With r²SCAN, we obtain for RhLaSi2 [Cmcm] (-1% uniaxial strain along [010]) an electronic density of states near the Fermi level (within about 0.2 eV) of 0.508 states/eV per atom, an E(ε) − E(0) of 0.886 meV atom⁻¹ and a longitudinal stress in uniaxial tension (+) or compression (−) of -1.470 GPa. Calculations on BiFePb2O6 [Fm-3m] (on the lattice of Ba2FeBiO6) with MS-B86bl yield an electronic density of states near the Fermi level (within about 0.2 eV) of 0.090 states/eV per atom, a spin polarization near the Fermi level of -11.98 % and a highest spin magnetic moment among all atomic sites of 2.644 μB. Calculations on ZnNi3 [I4/mmm] (on the lattice of NbNi3) with GGA-PBEsol yield an electronic density of states near the Fermi level (within about 0.2 eV) of 1.271 states/eV per atom, a mean Fermi speed of 1.998 10⁵ m/s, a spin polarization near the Fermi level of -60.21 % and a highest spin magnetic moment among all atomic sites of 0.498 μB. With HSE03, we obtain for Pd2Co [Cmcm] an electronic density of states near the Fermi level (within about 0.2 eV) of 0.301 states/eV per atom, a spin polarization near the Fermi level of -42.33 % and a highest spin magnetic moment among all atomic sites of 2.560 μB. With r²SCAN, we obtain for Nb2Hf2B3 [C2/m] (+1% biaxial strain in the (001) plane) an electronic density of states near the Fermi level (within about 0.2 eV) of 0.410 states/eV per atom, an E(ε) − E(0) of 2.846 meV atom⁻¹ and a mean in-plane normal stress in the tension-positive convention of 3.172 GPa. Calculations on Mg2NiAg [Fm-3m] with GGA-PBEsol yield an electronic density of states near the Fermi level (within about 0.2 eV) of 0.431 states/eV per atom, a mean Fermi speed of 7.886 10⁵ m/s, a VRH shear modulus G of 31.52 GPa, a VRH Young's modulus of 83.97 GPa, an elastic modulus C11 of 98.82 GPa and an elastic modulus C12 of 75.67 GPa. Calculations on AlCoRuW [Pmmm] with PBEsol+SOC yield an electronic density of states near the Fermi level (within about 0.2 eV) of 0.564 states/eV per atom, a highest spin magnetic moment among all atomic sites of 1.201 μB and a largest absolute orbital contribution to an atom's magnetic moment of 0.068 μB. Calculations on Ti2MgC [R3m] with PBEsol+SOC yield an electronic density of states near the Fermi level (within about 0.2 eV) of 0.714 states/eV per atom. With GGA-PBEsol, we obtain for GaTi3C [Pm-3m] (-1.5% biaxial strain in the (001) plane) an electronic density of states near the Fermi level (within about 0.2 eV) of 0.600 states/eV per atom, an E(ε) − E(0) of 8.126 meV atom⁻¹ and a mean in-plane normal stress in the tension-positive convention of -6.436 GPa. Calculations on Al2Ir3Mn [P-3m1] (at 15 GPa) with r²SCAN yield an electronic density of states near the Fermi level (within about 0.2 eV) of 0.323 states/eV per atom, a spin polarization near the Fermi level of 69.12 % and a highest spin magnetic moment among all atomic sites of 3.567 μB. With GGA-PBEsol, we obtain for CoHoC [P42/mmc] an electronic density of states near the Fermi level (within about 0.2 eV) of 2.459 states/eV per atom, a spin polarization near the Fermi level of -81.79 % and a highest spin magnetic moment among all atomic sites of 3.678 μB. Calculations on NiHfSiAs [P4/nmm] with SOGGA yield an electronic density of states near the Fermi level (within about 0.2 eV) of 0.720 states/eV per atom, a spin polarization near the Fermi level of -17.27 % and a highest spin magnetic moment among all atomic sites of 0.119 μB. With optPBE-vdW, we obtain for ordered Ta0.2Nb0.8W [P4/mmm] an electronic density of states near the Fermi level (within about 0.2 eV) of 0.679 states/eV per atom. Calculations on Zr4P3O [Cmmm] with GGA-PBEsol yield an electronic density of states near the Fermi level (within about 0.2 eV) of 0.515 states/eV per atom. Calculations on Ni3Pt4W2 [C2/m] with HISS yield an electronic density of states near the Fermi level (within about 0.2 eV) of 0.335 states/eV per atom. With WC, we obtain for CoZn6Pd [P4/mmm] an electronic density of states near the Fermi level (within about 0.2 eV) of 0.509 states/eV per atom. With r²SCAN, we obtain for TiGa2InP4 [P-42m] an electronic density of states near the Fermi level (within about 0.2 eV) of 0.178 states/eV per atom, a spin polarization near the Fermi level of 98.24 % and a highest spin magnetic moment among all atomic sites of 0.794 μB. With LDA, we obtain for CoPtNiSi3 [Pmm2] (-3.6% uniaxial strain along [100], other dimensions held) an electronic density of states near the Fermi level (within about 0.2 eV) of 0.532 states/eV per atom. With HSE, we obtain for Pb2In [I4/mmm] an electronic density of states near the Fermi level (within about 0.2 eV) of 0.391 states/eV per atom. With GGA-PBEsol, we obtain for Ta3MoC4 [R-3m] an electronic density of states near the Fermi level (within about 0.2 eV) of 0.359 states/eV per atom, a VRH shear modulus G of 218.3 GPa, a VRH Young's modulus of 541.4 GPa, an elastic modulus C11 of 619.9 GPa, an elastic modulus C12 of 189.0 GPa and an elastic modulus C13 of 232.7 GPa. With MS-PBEl, we obtain for MnGe2 [I4/mcm] an electronic density of states near the Fermi level (within about 0.2 eV) of 0.452 states/eV per atom, a spin polarization near the Fermi level of -23.20 % and a highest spin magnetic moment among all atomic sites of 2.010 μB. With LDA, we obtain for FeCsSb [P4/nmm] (at 8 GPa) an electronic density of states near the Fermi level (within about 0.2 eV) of 1.039 states/eV per atom and a highest spin magnetic moment among all atomic sites of 1.270 μB. Calculations on V3Zr [P4/nmm] with HISS+SOC (remark: doubtful: it relaxed to a cell whose proportions differ from the given one's by over 8%) yield an electronic density of states near the Fermi level (within about 0.2 eV) of 0.951 states/eV per atom. Calculations on ZrCdAl2 [P4/mmm] (on the lattice of ZrGaAl2) with GGA-PBEsol yield an electronic density of states near the Fermi level (within about 0.2 eV) of 0.253 states/eV per atom, a mean Fermi speed of 8.034 10⁵ m/s, a VRH shear modulus G of 86.89 GPa, a VRH Young's modulus of 216.8 GPa, an elastic modulus C11 of 253.8 GPa and an elastic modulus C12 of 123.0 GPa. Calculations on NiHfGe [P4/nmm] with r²SCAN+rVV10 yield an electronic density of states near the Fermi level (within about 0.2 eV) of 0.416 states/eV per atom. With OFR2, we obtain for Zn2NiMn [I4/mmm] (at 3 GPa) an electronic density of states near the Fermi level (within about 0.2 eV) of 0.368 states/eV per atom, a mean Fermi speed of 5.462 10⁵ m/s, a spin polarization near the Fermi level of -26.05 % and a highest spin magnetic moment among all atomic sites of 3.432 μB. Calculations on Au2AgSb [P4/mmm] with WC yield an electronic density of states near the Fermi level (within about 0.2 eV) of 0.386 states/eV per atom. With optPBE-vdW, we obtain for Bi2In3Cu2 [C2/m] an electronic density of states near the Fermi level (within about 0.2 eV) of 0.378 states/eV per atom. With r²SCAN, we obtain for Sn2Li2La3 [Immm] (+1.2% biaxial strain in the (001) plane) an electronic density of states near the Fermi level (within about 0.2 eV) of 0.882 states/eV per atom, an E(ε) − E(0) of 1.773 meV atom⁻¹ and a mean in-plane normal stress in the tension-positive convention of 0.947 GPa. Calculations on Co3In2B2 [Cmmm] with HSE yield an electronic density of states near the Fermi level (within about 0.2 eV) of 0.121 states/eV per atom, a spin polarization near the Fermi level of 17.18 % and a highest spin magnetic moment among all atomic sites of 1.414 μB. Calculations on ordered Nb0.5Ta0.5SSe [C2/m] with rev-vdW-DF2 yield an electronic density of states near the Fermi level (within about 0.2 eV) of 0.542 states/eV per atom. With r²SCAN, we obtain for Zn3Pd2 [P-3m1] an electronic density of states near the Fermi level (within about 0.2 eV) of 0.352 states/eV per atom.